DFT results

gaseous IrCl3, 10 Pa in 100 Pa of N2 | PBE0-D3(BJ) (remark: not checked against measurements; an entropy counts only the lowest spin's states; a ground state's spin is unsure) | common logarithm of the equilibrium monomer content at 100 °C, as a fraction of formula units: -7.8 | common logarithm of the equilibrium monomer content at 200 °C, as a fraction of formula units: -4.6 | common logarithm of the equilibrium monomer content at 300 °C, as a fraction of formula units: -2.5 | common logarithm of the equilibrium monomer content at 400 °C, as a fraction of formula units: -1.0